DFT results

With HISS, we obtain for N on O's site in amorphous In-Ga oxide (In:Ga = 1:2) (at an O site originally bonded to Ga at 1.88 Å, Ga at 1.91 Å, Ga at 1.95 Å, Fermi level at the conduction band minimum, against ½N2 and ½O2) (remark: a learned potential made the glass; not checked against measurements, and a related check on crystals missed; one site in one model) a formation energy (charge +1) of 6.27 eV and a formation energy (charge -1) of 3.08 eV.

Calculations on an O vacancy near the interface of amorphous Al2O3 on amorphous InGaZnO4 (3.9 Å into the amorphous InGaZnO4 from interface 2, at a site bonded to 3 Ga + 1 Zn, Fermi level at the VBM of amorphous InGaZnO4, against O2 molecules) with HSE06 hybrid DFT (remark: one site in one model; an unsure charge correction; not checked against measurements) yield a formation energy (charge +1) of 1.34 eV.

Calculations on hydrogen interstitial near the interface of nitrided SiO2 on polar 4H-SiC surfaces (1.2 Å into the amorphous SiO2 from interface 2, the C face, (000-1), of 4H-SiC against nitrided SiO2, bonded to 1 N at charge +1, bonded to 1 O at charge -1, Fermi level at the VBM of 4H-SiC, against H2 molecules) with HSE06 hybrid DFT (remark: one site in one model; its depth differs with its charge; not checked against measurements) yield a formation energy (charge +1) of -1.64 eV.

Calculations on hydrogen interstitial near the heterointerface of an amorphous Al2O3 film on amorphous SiO2 (on the a-Al2O3 side, 2.5 Å from interface 2, bonds: 1 O at charge +1, 2 Al at charge -1, Fermi level at the valence band maximum of a-Al2O3, chemical potential from H2 molecules) with HISS (remark: one site in one model; its depth differs with its charge; not checked against measurements) yield a formation energy (charge +1) of -3.38 eV.